Relaxed structures from a DFT study of Ni on Mg's site in MgZn7Se8 (F-43m)

They can include metastable forms and reference structures, such as a clean host or a free molecule. Learned potentials proposed many of the starting structures, and made any amorphous part.

A periodic cell (Mg7NiSe64Zn56, charge +1, atomic moments summing to 2.5 μB), relaxed in r2SCAN:
128
Lattice="-11.4043 0 11.4043 0 11.4043 11.4043 -11.4043 11.4043 0" pbc="T T T"
Zn -2.83 2.833 0.03
Zn -8.57 8.573 0.028
Zn -2.838 0.035 2.838
Zn -0.03 2.834 2.832
Zn -11.379 8.574 2.835
Zn -8.574 11.381 2.833
Zn -5.712 2.862 2.86
Zn -8.549 5.7 2.859
Zn -2.862 5.713 2.862
Zn -5.698 8.548 2.861
Se -4.278 4.275 4.279
Se -7.13 7.127 4.279
Se -9.983 9.982 4.28
Se -12.827 12.827 4.282
Mg -5.702 -0.001 5.703
Zn -8.55 2.86 5.697
Zn -2.86 2.862 5.712
Zn -5.706 5.703 5.706
Zn -2.861 8.548 5.698
Zn -14.25 8.56 5.702
Zn -8.548 8.55 5.71
Zn -11.404 11.406 5.72
Zn -8.557 14.252 5.702
Mg -11.401 17.103 5.703
Se -7.133 4.273 7.133
Se -4.278 7.127 7.131
Se -12.833 9.977 7.133
Se -9.977 12.832 7.133
Se -9.951 7.161 7.16
Se -7.162 9.949 7.162
Se -15.65 12.86 7.162
Se -12.861 15.649 7.164
Zn -8.55 5.712 8.55
Zn -2.859 5.699 8.549
Zn -5.71 8.55 8.548
Zn -8.567 0.033 8.567
Zn -11.378 2.832 8.577
Zn -5.698 2.86 8.55
Zn -14.252 5.702 8.558
Zn -17.108 8.559 8.56
Zn -11.403 8.556 8.557
Zn -0.028 8.573 8.57
Zn -14.255 11.409 8.559
Zn -8.556 11.403 8.556
Zn -2.832 11.381 8.575
Zn -11.409 14.255 8.558
Zn -5.701 14.253 8.558
Zn -8.559 17.11 8.56
Se -9.945 9.944 9.946
Se -12.864 12.863 9.949
Se -9.983 4.281 9.984
Se -12.834 7.13 9.98
Se -7.159 7.161 9.952
Se -15.68 9.976 9.98
Se -4.28 9.982 9.983
Se -18.529 12.826 9.984
Se -7.132 12.833 9.978
Se -15.647 15.649 9.951
Se -9.978 15.678 9.979
Se -12.827 18.531 9.984
Zn -8.576 2.833 11.377
Zn -11.408 5.719 11.408
Zn -14.256 8.557 11.411
Zn -8.557 8.556 11.403
Zn -2.836 8.574 11.378
Zn -17.094 11.404 11.41
Mg -11.405 11.402 11.406
Zn -5.72 11.406 11.405
Zn -14.255 14.254 11.404
Zn -8.557 14.255 11.409
Mg -17.108 17.105 11.41
Zn -11.405 17.094 11.407
Mg -5.702 17.103 11.402
Ni -11.402 22.785 11.407
Se -12.831 4.28 12.832
Se -9.979 7.13 12.835
Se -18.532 9.979 12.831
Se -7.132 9.977 12.833
Se -21.453 12.764 12.762
Se -15.68 12.831 12.835
Se -4.282 12.828 12.828
Se -12.833 15.679 12.834
Se -9.983 18.532 12.828
Se -12.78 21.442 12.779
Se -15.652 7.16 12.861
Se -12.866 9.945 12.866
Se -9.948 12.863 12.865
Se -18.593 15.621 12.856
Se -7.163 15.649 12.862
Se -15.625 18.589 12.855
Zn -8.558 5.703 14.252
Zn -11.411 8.557 14.256
Zn -5.702 8.56 14.25
Zn -14.256 11.402 14.256
Zn -8.558 11.409 14.255
Zn -17.111 14.254 14.255
Zn -11.404 14.254 14.255
Zn -14.252 17.112 14.253
Se -18.591 12.854 15.625
Se -21.358 15.621 15.622
Se -9.95 15.649 15.648
Se -12.854 18.589 15.626
Se -15.624 21.358 15.625
Se -12.861 7.16 15.653
Se -15.65 9.948 15.651
Se -9.98 9.976 15.681
Se -12.835 12.832 15.681
Se -7.161 12.859 15.65
Se -15.68 15.681 15.681
Se -18.534 18.535 15.68
Zn -8.56 8.559 17.108
Mg -17.107 11.411 17.109
Zn -11.409 11.404 17.093
Zn -14.254 14.254 17.111
Zn -17.108 17.109 17.109
Mg -11.41 17.104 17.109
Se -12.83 9.979 18.532
Se -9.984 12.826 18.53
Se -18.535 15.679 18.536
Se -15.679 18.535 18.535
Se -15.623 12.854 18.592
Se -12.855 15.621 18.595
Se -21.359 18.588 18.589
Se -18.588 21.356 18.589
Se -15.62 15.62 21.36
Se -18.588 18.588 21.36
Se -21.434 21.442 21.435
Se -12.759 12.76 21.457

A periodic cell (Mg3NiSe32Zn28, charge +1, net moment 3 μB), relaxed in HSE06:
64
Lattice="0 11.4043 0 -11.4043 0 0 0 0 11.4043" pbc="T T T"
Zn -5.705 0.001 0
Ni -11.344 0.057 0.015
Zn -2.833 2.816 0.004
Zn -11.4 5.696 0
Zn -8.585 8.568 0.004
Se -1.352 10.048 1.338
Se -9.967 1.434 1.45
Se -4.274 1.421 1.421
Se -7.162 4.239 1.447
Se -1.427 4.273 1.417
Se -9.979 7.127 1.421
Se -4.22 7.181 1.445
Se -7.128 9.974 1.417
Zn -2.82 0 2.807
Zn -5.7 2.849 2.845
Zn -8.552 5.701 2.845
Zn -2.855 5.705 2.848
Zn -5.696 8.546 2.848
Zn -11.401 8.581 2.807
Zn -0.046 2.854 2.86
Zn -8.547 11.355 2.86
Se -7.165 1.452 4.232
Se -9.949 4.236 4.232
Se -1.444 7.18 4.216
Se -4.221 9.957 4.216
Se -1.429 1.418 4.275
Se -4.273 4.276 4.273
Se -7.125 7.128 4.273
Se -9.983 9.972 4.275
Zn -11.4 0 5.7
Zn -8.557 2.844 5.703
Zn -2.852 2.85 5.704
Zn -5.702 5.699 5.702
Mg -0.006 5.71 5.696
Zn -8.551 8.549 5.704
Zn -2.856 8.545 5.688
Mg -5.691 11.394 5.697
Se -9.978 1.423 7.123
Se -7.127 4.274 7.124
Se -4.27 7.131 7.128
Se -1.422 9.978 7.119
Se -4.227 1.452 7.175
Se -1.443 4.228 7.17
Se -9.949 7.173 7.175
Se -7.173 9.958 7.17
Zn -2.856 5.688 8.549
Zn -5.713 8.546 8.549
Zn -8.582 0.001 8.57
Zn -11.399 2.819 8.57
Zn -5.705 2.847 8.554
Zn -8.554 5.697 8.554
Zn -0.033 8.552 8.557
Zn -2.848 11.368 8.557
Se -7.132 1.419 9.975
Se -1.378 1.354 10.014
Se -4.227 4.222 9.953
Se -9.982 4.269 9.975
Se -1.422 7.123 9.979
Se -7.178 7.173 9.953
Se -10.047 10.023 10.014
Se -4.277 9.979 9.979
Zn -8.552 2.849 11.38
Mg -5.692 5.709 11.397
Zn -2.829 8.572 11.385

A periodic cell (Mg3NiSe32Zn28, net moment 2 μB), relaxed in HSE06:
64
Lattice="0 11.4043 0 -11.4043 0 0 0 0 11.4043" pbc="T T T"
Zn -2.857 8.545 0.002
Ni -0.052 11.35 0.049
Se -10.006 1.395 1.338
Se -4.265 1.427 1.419
Se -7.163 4.239 1.44
Se -1.419 4.276 1.418
Se -9.973 7.138 1.418
Se -7.125 9.981 1.419
Se -4.255 7.146 1.451
Se -1.452 9.949 1.453
Zn -8.587 0.003 2.804
Zn -11.399 2.814 2.805
Zn -5.704 2.847 2.841
Zn -8.554 5.697 2.841
Zn -2.851 5.694 2.85
Zn -5.707 8.549 2.851
Zn -0.001 8.543 2.857
Zn -2.859 11.399 2.858
Se -7.173 1.444 4.219
Se -9.957 4.228 4.218
Se -1.42 1.427 4.264
Se -4.272 4.271 4.271
Se -7.129 7.128 4.273
Se -1.452 7.146 4.255
Se -4.256 9.95 4.255
Se -9.973 9.981 4.264
Zn -11.4 0 5.696
Mg -5.705 0.014 5.704
Zn -2.842 2.847 5.704
Zn -8.548 2.853 5.685
Mg -11.386 5.697 5.704
Zn -5.7 5.7 5.699
Zn -2.852 8.55 5.705
Zn -8.553 8.559 5.703
Se -9.968 1.43 7.111
Se -7.124 4.278 7.122
Se -4.274 7.128 7.127
Se -1.42 9.981 7.124
Se -4.22 1.445 7.173
Se -1.441 4.24 7.162
Se -9.955 7.181 7.173
Se -7.161 9.959 7.161
Zn -5.687 2.853 8.547
Zn -8.548 5.714 8.548
Zn -8.563 0.014 8.562
Zn -2.805 0.003 8.585
Zn -11.385 2.838 8.561
Zn -2.842 5.698 8.553
Zn -11.397 8.596 8.585
Zn -5.703 8.559 8.553
Se -7.112 1.43 9.968
Se -1.339 1.396 10.004
Se -4.218 4.228 9.955
Se -9.97 4.288 9.97
Se -1.419 7.138 9.972
Se -7.173 7.182 9.955
Se -4.263 9.982 9.972
Se -10.006 10.063 10.005
Zn -5.697 0 11.399
Zn -8.564 2.836 11.385
Zn -2.805 2.814 11.397
Zn -11.4 5.706 11.399
Mg -5.705 5.697 11.385
Zn -8.586 8.597 11.396

A periodic cell (Mg3NiSe32Zn28, charge -1, net moment 1 μB), relaxed in HSE06 with forces of up to 0.10 eV/Å left:
64
Lattice="0 11.4043 0 -11.4043 0 0 0 0 11.4043" pbc="T T T"
Zn -8.596 2.801 0.022
Zn -2.806 8.589 0.039
Se -10.026 1.373 1.361
Se -4.261 1.435 1.424
Se -7.161 4.239 1.438
Se -1.424 4.28 1.426
Se -9.962 7.136 1.422
Se -7.118 9.972 1.425
Se -1.393 10.003 1.416
Se -4.238 7.16 1.453
Zn -8.598 0.025 2.791
Zn -11.374 2.799 2.794
Zn -5.706 2.844 2.843
Zn -8.555 5.692 2.844
Zn -0.019 8.583 2.821
Zn -2.816 11.374 2.821
Zn -2.839 5.706 2.854
Zn -5.695 8.555 2.854
Se -7.168 1.443 4.232
Se -9.955 4.23 4.232
Se -1.42 1.434 4.269
Se -4.271 4.272 4.268
Se -7.125 7.125 4.272
Se -1.44 7.164 4.252
Se -9.96 9.979 4.269
Se -4.237 9.955 4.251
Zn -11.395 0 5.696
Mg -5.697 0.011 5.696
Zn -8.557 2.841 5.695
Zn -2.837 2.852 5.704
Mg -11.384 5.704 5.697
Zn -5.695 5.701 5.698
Zn -8.545 8.559 5.703
Zn -2.832 8.566 5.712
Se -9.972 1.423 7.132
Se -7.123 4.277 7.113
Se -4.265 7.133 7.123
Se -1.406 9.988 7.145
Se -4.236 1.457 7.159
Se -1.439 4.256 7.154
Se -9.941 7.162 7.158
Se -7.142 9.958 7.152
Zn -2.8 0.044 8.594
Zn -0.017 2.824 8.582
Zn -5.696 2.851 8.553
Zn -8.545 5.705 8.552
Zn -2.835 5.709 8.557
Zn -11.352 8.595 8.595
Zn -5.688 8.564 8.557
Zn -8.576 11.375 8.584
Se -4.236 4.249 9.949
Se -7.149 7.164 9.949
Se -7.12 1.429 9.97
Se -1.376 1.416 10.003
Se -9.965 4.28 9.971
Se -1.41 7.146 9.975
Se -9.986 10.022 10.006
Se -4.251 9.987 9.977
Zn -5.694 0.001 11.402
Zn -2.808 2.819 11.371
Zn -11.395 5.704 11.402
Mg -5.697 5.703 11.402
Zn -8.58 8.591 11.37
Ni -0.038 11.364 11.382

A periodic cell (Mg3NiSe32Zn28, charge +2), relaxed in HSE06:
64
Lattice="0 11.4043 0 -11.4043 0 0 0 0 11.4043" pbc="T T T"
Zn -2.814 2.809 0.046
Zn -8.601 8.589 0.054
Ni -0.095 11.343 0.051
Se -10.085 1.328 1.22
Se -4.261 1.4 1.411
Se -7.2 4.203 1.428
Se -1.422 4.28 1.406
Se -10.004 7.135 1.416
Se -7.127 9.986 1.408
Se -1.376 9.997 1.393
Se -4.259 7.147 1.455
Zn -5.711 2.84 2.831
Zn -0.069 2.812 2.807
Zn -8.56 5.694 2.834
Zn -8.601 11.34 2.803
Zn -2.873 5.686 2.858
Zn -5.718 8.535 2.857
Zn -0.005 8.509 2.882
Zn -2.877 11.398 2.869
Se -7.205 1.433 4.178
Se -9.969 4.199 4.179
Se -4.257 9.937 4.244
Se -1.426 1.401 4.257
Se -4.29 4.253 4.271
Se -7.148 7.117 4.272
Se -1.472 7.137 4.253
Se -10.001 9.973 4.258
Zn -11.401 0.001 5.692
Mg -5.721 0 5.705
Zn -2.85 2.844 5.694
Zn -8.546 2.857 5.667
Mg -11.399 5.684 5.707
Zn -5.709 5.696 5.697
Zn -2.874 8.532 5.705
Zn -8.556 8.556 5.699
Se -9.967 1.437 7.084
Se -7.132 4.274 7.118
Se -4.289 7.122 7.139
Se -1.422 9.983 7.109
Se -4.197 1.438 7.191
Se -1.448 4.213 7.178
Se -9.966 7.209 7.192
Se -7.2 9.963 7.19
Zn -8.566 0.072 8.548
Zn -11.328 2.863 8.526
Zn -5.688 2.856 8.536
Zn -8.544 5.723 8.537
Zn -2.852 5.695 8.546
Zn -5.708 8.559 8.553
Zn -0.069 8.581 8.577
Zn -2.818 11.341 8.578
Se -1.216 1.345 10.039
Se -7.108 1.434 9.959
Se -4.197 4.199 9.954
Se -9.969 4.305 9.954
Se -1.429 7.135 9.989
Se -7.206 7.214 9.959
Se -4.262 9.981 9.993
Se -10.093 10.173 10.065
Zn -8.565 2.846 11.32
Zn -5.705 0.004 11.39
Zn -11.403 5.7 11.387
Mg -5.721 5.685 11.389
Zn -2.878 8.521 11.397

A periodic cell (Mg3NiSe32Zn28, charge +2, net moment 2 μB), relaxed in HSE06:
64
Lattice="0 11.4043 0 -11.4043 0 0 0 0 11.4043" pbc="T T T"
Zn -2.863 2.841 0.032
Mg -5.704 5.698 0.007
Zn -8.557 8.534 0.043
Se -1.356 10.062 1.347
Se -10.061 1.366 1.357
Se -4.287 1.417 1.421
Se -7.188 4.22 1.441
Se -1.43 4.279 1.421
Se -9.992 7.12 1.427
Se -4.225 7.182 1.442
Se -7.131 9.979 1.425
Zn -2.836 0 2.822
Zn -5.727 2.841 2.849
Zn -0.034 2.822 2.831
Zn -8.564 5.681 2.849
Zn -0.013 8.581 2.815
Zn -8.6 11.387 2.821
Zn -2.864 5.707 2.853
Zn -5.701 8.544 2.852
Se -7.194 1.444 4.219
Se -9.96 4.214 4.219
Se -1.45 7.183 4.217
Se -4.224 9.955 4.218
Se -1.429 1.417 4.275
Se -4.279 4.273 4.267
Se -7.131 7.126 4.269
Se -9.99 9.976 4.271
Zn -8.566 2.838 5.696
Zn -2.864 2.842 5.705
Zn -5.716 5.687 5.697
Mg -0.014 5.697 5.685
Zn -8.564 8.544 5.697
Zn -2.862 8.544 5.689
Mg -5.705 11.397 5.686
Zn -0.009 11.393 5.7
Se -9.99 1.421 7.133
Se -7.137 4.271 7.125
Se -4.281 7.126 7.12
Se -1.432 9.98 7.128
Se -4.234 1.447 7.174
Se -1.453 4.228 7.169
Se -9.958 7.168 7.166
Se -7.174 9.949 7.164
Zn -5.713 2.839 8.548
Zn -8.567 5.693 8.549
Zn -2.862 5.688 8.544
Zn -5.713 8.546 8.547
Zn -8.567 0.006 8.554
Zn -0.006 2.828 8.571
Zn -0.041 8.545 8.556
Zn -2.842 11.389 8.578
Se -4.236 4.226 9.944
Se -7.176 7.167 9.944
Se -7.138 1.422 9.977
Se -1.399 1.403 10.034
Se -9.985 4.274 9.974
Se -1.435 7.123 9.981
Se -9.973 9.959 9.985
Se -4.28 9.976 9.979
Ni -11.375 11.387 11.322
Zn -8.598 2.814 11.392
Zn -0.009 5.689 11.392
Zn -2.829 8.581 11.4
Zn -5.717 11.393 11.392

A periodic cell (Mg3NiSe32Zn28, charge -2), relaxed in HSE06:
64
Lattice="0 11.4043 0 -11.4043 0 0 0 0 11.4043" pbc="T T T"
Zn -8.62 2.786 0.064
Zn -2.771 8.635 0.055
Se -10.063 1.343 1.333
Se -1.323 10.083 1.322
Se -4.253 1.439 1.415
Se -7.151 4.254 1.445
Se -1.418 4.271 1.418
Se -9.967 7.154 1.415
Se -4.232 7.174 1.44
Se -7.135 9.988 1.418
Zn -8.614 0.072 2.775
Zn -11.334 2.792 2.774
Zn -5.695 2.848 2.837
Zn -8.558 5.711 2.837
Zn -2.833 5.712 2.833
Zn -5.695 8.573 2.833
Zn -0.055 8.636 2.77
Zn -2.77 11.351 2.77
Se -7.154 1.456 4.24
Se -9.95 4.252 4.24
Se -1.44 7.175 4.231
Se -4.232 9.966 4.231
Se -1.415 1.439 4.252
Se -4.265 4.288 4.266
Se -7.118 7.14 4.266
Se -9.967 9.991 4.253
Zn -11.398 0.008 5.696
Mg -5.693 0.004 5.693
Zn -8.563 2.844 5.701
Zn -2.837 2.848 5.695
Mg -11.402 5.712 5.693
Zn -5.7 5.705 5.7
Zn -8.559 8.569 5.695
Zn -2.833 8.573 5.694
Se -9.973 1.433 7.14
Se -7.127 4.28 7.126
Se -4.265 7.14 7.117
Se -1.418 9.988 7.135
Se -4.24 1.456 7.154
Se -1.444 4.253 7.152
Se -9.951 7.166 7.154
Se -7.151 9.961 7.151
Zn -2.775 0.072 8.614
Zn -5.702 2.844 8.562
Zn -0.063 2.785 8.621
Zn -8.563 5.705 8.562
Zn -2.836 5.71 8.558
Zn -11.335 8.631 8.614
Zn -5.695 8.569 8.557
Zn -8.62 11.342 8.62
Se -4.24 4.251 9.949
Se -7.154 7.166 9.95
Se -7.14 1.433 9.973
Se -9.973 4.266 9.973
Se -1.415 7.154 9.967
Se -4.253 9.991 9.967
Se -1.334 1.343 10.063
Se -10.063 10.072 10.062
Zn -2.775 2.792 11.334
Zn -8.614 8.631 11.334
Ni -11.399 0.005 11.398
Zn -5.696 0.008 11.398
Zn -11.398 5.71 11.398
Mg -5.693 5.713 11.401

A periodic cell (Mg3NiSe32Zn28, charge -2), relaxed in HSE06:
64
Lattice="0 11.4043 0 -11.4043 0 0 0 0 11.4043" pbc="T T T"
Zn -8.586 2.82 0.035
Mg -5.694 5.712 0
Zn -2.793 8.613 0.014
Se -10.002 1.404 1.413
Se -4.264 1.439 1.42
Se -7.154 4.252 1.446
Se -1.418 4.276 1.417
Se -9.968 7.142 1.42
Se -4.224 7.182 1.438
Se -7.13 9.989 1.417
Se -1.364 10.042 1.363
Zn -8.579 0.032 2.817
Zn -11.374 2.827 2.817
Zn -5.694 2.856 2.84
Zn -8.55 5.712 2.84
Zn -2.838 5.709 2.838
Zn -5.697 8.568 2.838
Zn -0.014 8.614 2.792
Zn -2.792 11.392 2.792
Se -7.154 1.459 4.244
Se -9.947 4.252 4.243
Se -1.438 7.183 4.223
Se -4.223 9.968 4.223
Se -1.419 1.438 4.263
Se -4.264 4.286 4.264
Se -7.12 7.142 4.264
Se -9.968 9.987 4.263
Zn -11.397 0.009 5.694
Mg -5.694 0.001 5.693
Zn -8.562 2.844 5.709
Zn -2.839 2.855 5.694
Zn -5.696 5.71 5.696
Mg -0.001 5.712 5.693
Zn -8.551 8.567 5.694
Zn -2.838 8.569 5.696
Se -9.979 1.427 7.142
Se -7.126 4.28 7.125
Se -4.264 7.142 7.119
Se -1.418 9.989 7.13
Se -4.244 1.459 7.154
Se -1.446 4.251 7.154
Se -9.947 7.162 7.153
Se -7.154 9.96 7.154
Zn -2.839 5.712 8.55
Zn -5.694 8.566 8.55
Zn -2.817 0.032 8.579
Zn -5.71 2.844 8.561
Zn -0.035 2.819 8.587
Zn -8.562 5.697 8.562
Zn -11.374 8.589 8.579
Zn -8.587 11.37 8.587
Se -4.244 4.252 9.946
Se -7.154 7.162 9.946
Se -7.142 1.427 9.979
Se -1.414 1.403 10.003
Se -9.979 4.264 9.979
Se -1.42 7.142 9.967
Se -10.002 9.992 10.002
Se -4.264 9.986 9.967
Ni -11.369 0.036 11.371
Zn -5.694 0.009 11.397
Zn -2.818 2.827 11.374
Zn -11.397 5.712 11.396
Zn -8.579 8.588 11.374

A periodic cell (Mg3NiSe32Zn28, charge +2), relaxed in DD-RSH-CAM:
64
Lattice="0 11.4043 0 -11.4043 0 0 0 0 11.4043" pbc="T T T"
Zn -2.868 8.534 0.009
Zn -8.597 8.584 0.003
Ni -0.059 11.362 0.032
Se -10.015 1.396 1.35
Se -4.262 1.414 1.412
Se -7.173 4.232 1.428
Se -1.425 4.274 1.409
Se -9.993 7.133 1.411
Se -4.268 7.142 1.449
Se -1.446 9.947 1.444
Se -7.134 9.987 1.413
Zn -5.715 2.836 2.828
Zn -0.014 2.815 2.81
Zn -8.568 5.69 2.831
Zn -2.867 5.684 2.847
Zn -5.722 8.543 2.849
Zn -8.596 11.398 2.809
Zn -0.019 8.527 2.862
Zn -2.869 11.381 2.855
Se -7.172 1.442 4.213
Se -9.962 4.228 4.213
Se -1.423 1.413 4.255
Se -4.284 4.259 4.269
Se -7.144 7.119 4.268
Se -1.464 7.133 4.254
Se -4.266 9.943 4.254
Se -9.985 9.975 4.254
Mg -5.718 0.005 5.703
Zn -8.556 2.847 5.676
Zn -2.851 2.833 5.695
Mg -11.396 5.688 5.703
Zn -5.714 5.691 5.697
Zn -2.865 8.539 5.705
Zn -8.562 8.557 5.703
Zn 0 11.397 5.692
Se -9.972 1.427 7.106
Se -7.132 4.273 7.119
Se -4.287 7.125 7.133
Se -1.421 9.98 7.117
Se -4.226 1.441 7.164
Se -1.446 4.232 7.155
Se -9.961 7.179 7.163
Se -7.173 9.963 7.164
Zn -11.387 2.834 8.55
Zn -5.695 2.845 8.542
Zn -8.554 5.716 8.544
Zn -2.852 5.687 8.548
Zn -8.577 0.013 8.566
Zn -5.713 8.561 8.559
Zn -0.011 8.58 8.578
Zn -2.822 11.391 8.576
Se -4.232 4.231 9.95
Se -7.124 1.433 9.967
Se -1.362 1.404 9.989
Se -9.975 4.285 9.959
Se -1.429 7.137 9.974
Se -7.178 7.182 9.954
Se -10.015 10.043 10.002
Se -4.264 9.984 9.982
Zn -5.711 0 11.395
Zn -8.58 2.832 11.378
Zn -2.824 2.814 11.397
Mg -5.718 5.69 11.386
Zn -0.008 5.694 11.388

A periodic cell (Mg3NiSe32Zn28, charge +1, net moment 3 μB), relaxed in DD-RSH-CAM with forces of up to 0.11 eV/Å left:
64
Lattice="0 11.4043 0 -11.4043 0 0 0 0 11.4043" pbc="T T T"
Ni -11.357 0.045 0.014
Se -4.271 1.423 1.42
Se -7.14 4.26 1.445
Se -1.422 4.269 1.419
Se -9.978 7.13 1.42
Se -4.23 7.171 1.442
Se -7.131 9.979 1.42
Se -1.395 10.007 1.385
Se -9.941 1.46 1.465
Zn -5.702 2.845 2.844
Zn -8.556 5.698 2.844
Zn -2.852 5.702 2.842
Zn -5.699 8.549 2.842
Zn -0.008 8.573 2.816
Zn -2.829 11.393 2.817
Zn -0.017 2.851 2.856
Zn -8.55 11.384 2.856
Se -1.442 7.165 4.23
Se -4.236 9.959 4.23
Se -7.145 1.449 4.253
Se -1.423 1.422 4.272
Se -9.952 4.255 4.253
Se -4.27 4.278 4.273
Se -7.123 7.13 4.273
Se -9.978 9.977 4.272
Zn -8.559 2.842 5.702
Zn -2.853 2.844 5.702
Zn -5.704 5.696 5.7
Mg -0.003 5.712 5.698
Zn -8.557 8.547 5.702
Zn -2.854 8.547 5.686
Mg -5.689 11.398 5.699
Zn 0 11.4 5.699
Se -9.979 1.423 7.128
Se -7.126 4.275 7.127
Se -4.269 7.132 7.128
Se -1.425 9.976 7.12
Se -4.237 1.448 7.165
Se -1.441 4.244 7.153
Se -9.953 7.164 7.166
Se -7.158 9.96 7.154
Zn -2.855 5.685 8.548
Zn -5.715 8.546 8.548
Zn -5.707 2.84 8.554
Zn -0.011 2.824 8.564
Zn -8.56 5.694 8.554
Zn -0.017 8.556 8.559
Zn -8.577 11.39 8.565
Zn -2.845 11.385 8.559
Se -7.136 1.421 9.98
Se -1.414 1.4 9.984
Se -4.243 4.237 9.954
Se -9.98 4.265 9.979
Se -1.424 7.123 9.976
Se -7.164 7.159 9.954
Se -10.001 9.987 9.985
Se -4.278 9.977 9.975
Zn -2.838 2.823 11.394
Zn -8.55 2.85 11.4
Mg -5.689 5.712 11.395
Zn 0 5.693 11.401
Zn -8.578 8.563 11.395
Zn -2.833 8.568 11.392
Zn -5.708 11.401 11.401

A periodic cell (Mg3NiSe32Zn28, net moment 2 μB), relaxed in DD-RSH-CAM:
64
Lattice="0 11.4043 0 -11.4043 0 0 0 0 11.4043" pbc="T T T"
Ni -0.043 11.358 0.041
Se -9.989 1.412 1.379
Se -4.265 1.425 1.417
Se -7.157 4.244 1.435
Se -1.418 4.276 1.417
Se -9.976 7.136 1.418
Se -7.125 9.983 1.417
Se -4.256 7.144 1.451
Se -1.463 9.939 1.463
Zn -8.574 0.005 2.819
Zn -11.396 2.828 2.819
Zn -5.701 2.848 2.838
Zn -8.553 5.699 2.838
Zn -2.85 5.691 2.849
Zn -5.71 8.55 2.849
Zn -2.861 0 2.86
Zn -11.402 8.54 2.86
Se -7.158 1.446 4.231
Se -9.956 4.243 4.231
Se -1.419 1.425 4.265
Se -4.275 4.269 4.274
Se -7.132 7.125 4.273
Se -1.452 7.144 4.256
Se -4.257 9.949 4.256
Se -9.976 9.982 4.265
Zn -11.4 0.001 5.697
Mg -5.703 0.01 5.702
Zn -2.839 2.849 5.7
Zn -8.549 2.852 5.688
Mg -11.391 5.698 5.702
Zn -5.7 5.701 5.699
Zn -8.552 8.561 5.701
Zn -2.85 8.55 5.709
Se -9.971 1.43 7.116
Se -7.124 4.277 7.123
Se -4.274 7.126 7.131
Se -1.418 9.983 7.124
Se -4.232 1.446 7.157
Se -1.436 4.244 7.156
Se -9.955 7.169 7.157
Se -7.157 9.964 7.156
Zn -5.689 2.853 8.548
Zn -8.548 5.712 8.548
Zn -8.561 0.012 8.56
Zn -2.82 0.005 8.572
Zn -11.389 2.84 8.56
Zn -2.839 5.699 8.552
Zn -11.396 8.581 8.573
Zn -5.701 8.561 8.551
Se -7.117 1.43 9.97
Se -1.38 1.413 9.987
Se -4.232 4.243 9.955
Se -9.97 4.284 9.97
Se -1.419 7.136 9.976
Se -7.158 7.169 9.955
Se -9.988 10.021 9.987
Se -4.265 9.982 9.975
Zn -5.697 0.001 11.399
Zn -8.562 2.84 11.389
Zn -2.82 2.828 11.395
Zn -11.4 5.704 11.399
Mg -5.703 5.698 11.39
Zn -2.86 8.541 11.401
Zn -8.574 8.581 11.395

A periodic cell (Mg3NiSe32Zn28, charge -1, net moment 1 μB), relaxed in DD-RSH-CAM:
64
Lattice="0 11.4043 0 -11.4043 0 0 0 0 11.4043" pbc="T T T"
Zn -8.589 2.809 0.024
Mg -5.696 5.703 -0.001
Zn -2.81 8.587 0.041
Se -10.008 1.39 1.379
Se -4.263 1.427 1.421
Se -7.152 4.245 1.439
Se -1.416 4.275 1.42
Se -9.97 7.135 1.422
Se -4.243 7.154 1.45
Se -7.122 9.982 1.421
Se -1.404 9.995 1.426
Zn -8.593 0.027 2.8
Zn -11.373 2.804 2.8
Zn -5.698 2.845 2.84
Zn -8.553 5.697 2.84
Zn -2.837 5.701 2.847
Zn -5.697 8.56 2.848
Zn -0.021 8.58 2.82
Zn -2.82 11.376 2.821
Se -7.156 1.446 4.234
Se -9.954 4.241 4.235
Se -1.417 1.424 4.266
Se -4.27 4.277 4.272
Se -7.122 7.126 4.271
Se -1.44 7.156 4.252
Se -9.972 9.981 4.266
Se -4.242 9.957 4.253
Zn -11.396 0.001 5.701
Mg -5.695 0.01 5.694
Zn -8.554 2.843 5.695
Zn -2.834 2.849 5.699
Mg -11.387 5.704 5.694
Zn -5.695 5.702 5.702
Zn -8.547 8.564 5.698
Zn -2.835 8.563 5.709
Se -9.969 1.429 7.131
Se -7.122 4.275 7.123
Se -1.437 4.259 7.147
Se -4.265 7.131 7.127
Se -7.139 9.961 7.149
Se -1.413 9.985 7.138
Se -4.237 1.452 7.152
Se -9.945 7.161 7.153
Zn -2.803 0.042 8.592
Zn -5.695 2.846 8.558
Zn -0.019 2.824 8.579
Zn -8.549 5.703 8.557
Zn -2.832 5.709 8.558
Zn -11.357 8.594 8.593
Zn -5.686 8.566 8.558
Zn -8.575 11.378 8.58
Se -7.139 7.157 9.949
Se -7.125 1.427 9.976
Se -1.4 1.436 9.999
Se -9.97 4.274 9.974
Se -4.243 4.259 9.95
Se -1.414 7.144 9.979
Se -9.964 9.999 10
Se -4.252 9.984 9.979
Zn -5.693 0.001 11.4
Zn -2.82 2.828 11.377
Zn -11.396 5.704 11.4
Zn -8.571 8.579 11.377
Ni -0.038 11.363 11.375
